Calculated properties

monoclinic Eu4WO7 (space group P21, monoclinic), (101)-oriented surface | DFT-r2SCAN | work function 2.30 eV
monoclinic MnC2H3PO6·2H2O (space group P21/c, monoclinic), (010)-oriented surface | r²SCAN+U+rVV10 | surface energy 0.45 J/m²
orthorhombic Rb2AgVSe4 (space group Fddd, orthorhombic) | G₀W₀@r²SCAN (with r²SCAN's spin-orbit coupling added) | calculated least direct gap by G0W0 with spin-orbit coupling 2.41 eV | calculated excess of the least direct gap over the band gap by G0W0 with spin-orbit coupling 0.12 eV
orthorhombic Pt17Ge9 (space group Amm2, orthorhombic), (011)-oriented surface | DFT-r2SCAN (remark: perhaps lowered by a distortion) | surface energy 1.31 J/m²